| formula | symmetry | system | functional | CBM effective mass [m_e] |
|---|---|---|---|---|
| MgPb4SSe4 | I4/m | -0.5% equibiaxial strain in (001) | GLLB-SC | 0.23 |
| Li3CuI4 | Amm2 | - | rev-vdW-DF2 | 0.27 |